Compound  System  Functional  Remark  Molecular adsorption energy (negative if bound) [eV]
OH-terminated amorphous SiO2 (4.1 OH nm⁻²)  RuO4 adsorbed on a full inhibitor layer of HCOOH (bound by HCOOH + OH* → CHO2* + H2O; 4.1 per nm²), 1.45 nm² supercell  rev-vdW-DF2//r2SCAN+rVV10  not checked against measurements; one patch of a glass that a learned potential made; the slab has a lower form  -0.49